Calculated properties

[scalar-relativistic r2SCAN] single gas-phase pair of neutral Zn and Hg atoms, lowest-energy electronic solution found: highest occupied orbital energy (0.8 Å apart) = -5.35 eV, highest occupied orbital energy (0.9 Å apart) = -5.71 eV, highest occupied orbital energy (1 Å apart) = -5.49 eV, highest occupied orbital energy (1.1 Å apart) = -4.80 eV, highest occupied orbital energy (1.2 Å apart) = -4.31 eV, highest occupied orbital energy (1.3 Å apart) = -4.05 eV
[scalar-relativistic r2SCAN] an isolated pair of neutral Kr and Tl atoms, lowest electronic state found: highest occupied orbital energy (0.8 Å apart) = -2.62 eV, highest occupied orbital energy (0.9 Å apart) = -2.48 eV, highest occupied orbital energy (1 Å apart) = -2.48 eV, highest occupied orbital energy (1.1 Å apart) = -2.54 eV, highest occupied orbital energy (1.2 Å apart) = -2.61 eV, highest occupied orbital energy (1.3 Å apart) = -2.64 eV
[scalar-relativistic r2SCAN] an isolated pair of neutral Ar and Br atoms, lowest electronic state found: highest occupied orbital energy (0.5 Å apart) = -3.50 eV, highest occupied orbital energy (0.6 Å apart) = -3.07 eV, highest occupied orbital energy (0.7 Å apart) = -3.40 eV, highest occupied orbital energy (0.8 Å apart) = -3.80 eV, highest occupied orbital energy (0.9 Å apart) = -2.40 eV, highest occupied orbital energy (1 Å apart) = -1.41 eV
[scalar-relativistic r2SCAN] single gas-phase pair of neutral He and Y atoms, lowest-energy electronic solution found: highest occupied orbital energy (0.7 Å apart) = -3.12 eV, highest occupied orbital energy (0.8 Å apart) = -2.97 eV, highest occupied orbital energy (0.9 Å apart) = -2.88 eV, highest occupied orbital energy (1 Å apart) = -3.93 eV, highest occupied orbital energy (1.1 Å apart) = -3.79 eV, highest occupied orbital energy (1.2 Å apart) = -3.65 eV
[scalar-relativistic r2SCAN] an isolated pair of neutral B and Ta atoms, lowest electronic state found: highest occupied orbital energy (0.45 Å apart) = -4.29 eV, highest occupied orbital energy (0.5 Å apart) = -3.75 eV, highest occupied orbital energy (0.6 Å apart) = -3.09 eV, highest occupied orbital energy (0.7 Å apart) = -2.88 eV, highest occupied orbital energy (0.8 Å apart) = -2.79 eV, highest occupied orbital energy (0.9 Å apart) = -3.75 eV
[scalar-relativistic r2SCAN] an isolated pair of neutral B and Ba atoms, lowest electronic state found: highest occupied orbital energy (1.6 Å apart) = -3.35 eV, highest occupied orbital energy (1.8 Å apart) = -2.79 eV, highest occupied orbital energy (2 Å apart) = -2.67 eV, highest occupied orbital energy (2.2 Å apart) = -2.81 eV
[scalar-relativistic r2SCAN] single gas-phase pair of neutral Ni and Au atoms, lowest-energy electronic solution found: highest occupied orbital energy (0.35 Å apart) = -1.78 eV, highest occupied orbital energy (0.4 Å apart) = -2.17 eV, highest occupied orbital energy (0.45 Å apart) = -2.71 eV, highest occupied orbital energy (0.5 Å apart) = -4.24 eV, highest occupied orbital energy (0.6 Å apart) = -5.74 eV, highest occupied orbital energy (0.7 Å apart) = -5.39 eV
[scalar-relativistic r2SCAN] single gas-phase pair of neutral Ti and Rb atoms, lowest-energy electronic solution found: highest occupied orbital energy (2 Å apart) = -2.95 eV, highest occupied orbital energy (2.2 Å apart) = -2.90 eV, highest occupied orbital energy (2.4 Å apart) = -2.89 eV, highest occupied orbital energy (2.6 Å apart) = -2.84 eV, highest occupied orbital energy (2.8 Å apart) = -2.63 eV
[scalar-relativistic r2SCAN] single gas-phase pair of neutral Mo and Xe atoms, lowest-energy electronic solution found: highest occupied orbital energy (0.35 Å apart) = -5.01 eV, highest occupied orbital energy (0.4 Å apart) = -3.73 eV, highest occupied orbital energy (0.45 Å apart) = -4.65 eV, highest occupied orbital energy (0.5 Å apart) = -3.74 eV, highest occupied orbital energy (0.6 Å apart) = -4.00 eV, highest occupied orbital energy (0.7 Å apart) = -2.91 eV
[scalar-relativistic r2SCAN] single gas-phase pair of neutral W and Re atoms, lowest-energy electronic solution found: highest occupied orbital energy (1 Å apart) = -3.64 eV, highest occupied orbital energy (1.1 Å apart) = -3.52 eV, highest occupied orbital energy (1.2 Å apart) = -3.57 eV, highest occupied orbital energy (1.3 Å apart) = -3.62 eV, highest occupied orbital energy (1.4 Å apart) = -3.69 eV, highest occupied orbital energy (1.5 Å apart) = -3.77 eV
[scalar-relativistic r2SCAN] single gas-phase pair of neutral Ne and Ti atoms, lowest-energy electronic solution found: highest occupied orbital energy (0.125 Å apart) = -3.54 eV, highest occupied orbital energy (0.15 Å apart) = -3.48 eV, highest occupied orbital energy (0.2 Å apart) = -3.19 eV, highest occupied orbital energy (0.25 Å apart) = -3.64 eV, highest occupied orbital energy (0.3 Å apart) = -4.39 eV, highest occupied orbital energy (0.35 Å apart) = -4.56 eV
[scalar-relativistic r2SCAN] single gas-phase pair of neutral Ba and Bi atoms, lowest-energy electronic solution found: highest occupied orbital energy (1.5 Å apart) = -2.07 eV, highest occupied orbital energy (1.6 Å apart) = -2.86 eV, highest occupied orbital energy (1.8 Å apart) = -2.84 eV, highest occupied orbital energy (2 Å apart) = -2.68 eV, highest occupied orbital energy (2.2 Å apart) = -3.09 eV, highest occupied orbital energy (2.4 Å apart) = -3.51 eV